Calculated properties

hexagonal lanthanum oxide, complex formed by hydrogen at an interstitial site and an oxygen interstitial (H$_\text{i}$–O$_\text{i}$), charge +1, at a 6-fold site of O, C1 symmetry, local vibrational mode: the highest of 4, mainly a stretch of O-H by r²SCAN => fraction of the mode's kinetic energy localized on the defect's H atom 0.94, fractional contribution to the kinetic energy of the mode from one oxygen atom located 0.97 Å from the defect hydrogen 0.06, tilt of the defect H atom's oscillation direction away from the c-axis 40 degrees